Calculated properties

We ran r2SCAN+rVV10 on a bilayer of H-MoSeTe (Te-Mo-Se from the bottom) on H-MoSeTe (Se-Mo-Te from the bottom) in AbA AcA stacking (anion positions in capital letters, lowest atomic plane first) (remark: not checked against measurements) and found that its energy relative to AbA BaB stacking is 82.04 meV per unit cell and its interlayer spacing between the facing atomic planes is 4.243 Å.

We ran r2SCAN+rVV10 on a bilayer of H-MoSTe (S-Mo-Te from the bottom) with its upper layer shifted 5/6 of the cell's long diagonal from AbA AcA stacking (sites lettered from the bottom, anions in capitals, AbA BaB is at 1/3) (remark: not checked against measurements; rough, as the gap is nearly or fully closed) and found that its energy relative to AbA BaB stacking is 54.49 meV per unit cell, its interlayer spacing between the facing atomic planes is 3.674 Å and its electrostatic potential step (vacuum above minus below) is 2607.7 mV.